DFT results

RuO4 adsorbed on bare AlN(10-10), coverage 1.08 per nm², intact by r2SCAN+rVV10 (remark: partly dissociated, with a bond stretched by over 18%; the gap nearly closes, so it's sensitive to the cell and method) → shortest Ru-N bond length between adsorbate and surface 1.94 angstrom, shortest O-Al bond length between adsorbate and surface 1.79 angstrom, shortest O-N bond length between adsorbate and surface 1.50 angstrom, largest change in Ru-O bond length on adsorption 0.359 angstrom